Task: estimate the r²SCAN+rVV10 result for a 2-atom Ta cluster on hydroxylated α-Al2O3(0001), with 15.3 bridging OH per nm² (lowest form found, unreacted with the surface) (remark: this method missed its lab check; rests on an intact structure that is metastable against reacting with the surface).
Answer: binding energy per atom against isolated adatoms (positive if bound) 1.67 eV, energy to detach one atom as an isolated adatom 3.35 eV, energy per atom relative to the bulk metal 5.13 eV and binding energy per atom against free atoms (positive if bound) 3.17 eV

Q: What does HSE06 on r²SCAN geometries give for glide on (111) with slip vector 1/6[11-2] in boron arsenide (F-43m, no. 216) (glide set, 2% biaxial tensile strain in the slip plane) (remark: not checked against measurements)?
A: The unstable stacking fault energy (relaxed only along the normal) is 2399 mJ/m² and the fault energy after the whole slip (relaxed only along the normal) is 93.5 mJ/m².

Task: estimate the LAK on r²SCAN geometries result for hexagonal SiC (4H, P6₃mc) containing 7.6×10²⁰ Te atoms/cm³ in place of 1.56% of the Si atoms (periodically repeated neutral dopants, h site coordinated by 4 C, r2SCAN lattice constants of the pristine host, site symmetry 3m, no SOC) (remark: not checked against measurements; another form is close in energy, and other methods may prefer it; other states lie between the host-like edges).
Answer: calculated change in the band gap on doping (between the host-like band edges) 0.006 eV

Task: estimate the r2SCAN result for an O atom (bonded to 4 In; 3.35 Å from the defect) at interstitial H (charge -1; as H on metal; nearest metals In at 1.9 Å, In at 1.9 Å, In at 3.0 Å, In at 3.1 Å and In at 3.4 Å) in amorphous indium zinc oxide with an atomic In:Zn ratio of 2:1 (remark: such values missed their lab check; a learned potential made the glass; the structure isn't a minimum in HSE06; usually not the lowest form at this charge).
Answer: quadrupole coupling C_Q of ¹⁷O -1.59 MHz and field-gradient asymmetry η 0.58

Q: What does transition-state theory on r²SCAN+rVV10 give for the reaction aniline → NHPh* + H* (by N-H scission) on Mo (110), bare (1.12 nm² surface unit cell, gas-phase pressure of 10 Pa) (remark: this method missed its lab check on sticking probabilities; assumes that the H is carried off)?
A: The log10 of the net rate per site in s⁻¹, ignoring competing reactions (150 °C) is 4.1, the log10 of the net rate per site in s⁻¹, ignoring competing reactions (250 °C) is 4.4, the log10 of the net rate per site in s⁻¹, ignoring competing reactions (350 °C) is 4.3 and the log10 of the net rate per site in s⁻¹, ignoring competing reactions (450 °C) is 4.3.

Q: What does ωB97M-V//ωB97X-D3(BJ) give for the reaction AlH2(SiH3)(g) → AlH2(g) + SiH3(g) (remark: not checked against measurements)?
A: The bond dissociation energy at 0 K is 3.02 eV.

Q: What does r²SCAN+rVV10//rev-vdW-DF2 give for the reaction Rh(EtCp)(CO)2* + O* → Rh(EtCp)(CO)* + CO2* on Rh(111) (remark: the same calculation in rev-vdW-DF2 missed its lab check; the slab's lower magnetic state isn't used)?
A: The activation barrier from the separately adsorbed reactants is 1.40 eV.

Q: What does r²SCAN + transition-state theory give for interstitial hydrogen in amorphous indium gallium zinc oxide (In:Ga:Zn = 10:1:1) (remark: a learned potential made the glass; the activation energy is too high, to judge by measurements)?
A: The standard deviation over samples of the activation energy of the defect's diffusivity (charge +1, 100 to 400 °C) is 0.16 eV.

Q: What does r2SCAN give for an O atom (bonded to 3 In and 1 Zn; 3.05 Å from the defect) at interstitial H (charge -1; as H on metal; nearest metals Zn at 1.7 Å, In at 1.9 Å, Ga at 2.4 Å, Zn at 3.2 Å and In at 3.3 Å) in amorphous In-Ga-Zn oxide (In:Ga:Zn = 3:1:2) (remark: such values missed their lab check; a learned potential made the glass; usually not the lowest form at this charge)?
A: The quadrupole coupling C_Q of ¹⁷O is -1.83 MHz and the field-gradient asymmetry η is 0.30.

Q: What does RPBE give for Pd GB diffusion in fcc Au (along the Σ7 (321)[-111] symmetric tilt GB) (remark: the same calculation in r2SCAN missed its lab check)?
A: The migration barrier of the pair of substitutional Pd and a vacancy on Au sites (along [-111]) is 0.57 eV and the migration barrier of the Pd interstitial or interstitialcy (along [1-45]) is 0.56 eV.

Task: estimate the LAK result for Cu1 Si1 Zr1 (Pnma, no. 62) (r2SCAN cell and atomic positions, with c > a > b).
Answer: ballistic conductance per area (across the (001) plane) 0.319 ×10¹⁵ S/m², ballistic conductance per area (across the (100) plane) 0.468 ×10¹⁵ S/m², ballistic conductance per area (across the (010) plane) 0.343 ×10¹⁵ S/m², ballistic conductance per area (across the (110) plane) 0.368 ×10¹⁵ S/m², ballistic conductance per area (across the (101) plane) 0.428 ×10¹⁵ S/m² and ballistic conductance per area (across the (011) plane) 0.344 ×10¹⁵ S/m²

Q: What does RPBE//rev-vdW-DF2 give for scission of surface-bound Al(C2H5)Cl into surface-bound AlCl and C2H5 on the Al/Co termination of CoAl(110) (remark: this method puts whole depositions too far uphill)?
A: The reaction energy (each species adsorbed separately) is -0.03 eV.